r2SCAN+rVV10 predicts that the reaction Ru(tmm)(CO)3 → Ru(tmm)(CO)2* + CO* (Ru(tmm)(CO)3 = tricarbonyl(trimethylenemethane)ruthenium) at a full inhibitor layer of butyl(dimethylamino)dimethylsilane (bound by SiMe2(nBu)(NMe2) → SiC8H20N* + ½ H2; 1.9 per nm²), less one molecule per cell, on clean Ru(0001) surface (A = 1.57 nm² per cell) has a transition-state Bader charge of the reacting C atom of 0.67 e.